Compound, Symmetry, Method, Magnitude of the Br quadrupole coupling constant [MHz], Highest nuclear quadrupole resonance frequency of bromine [MHz]
TlPbUBr6, "P-31c, trigonal", r2SCAN+U, 85.0, 44.1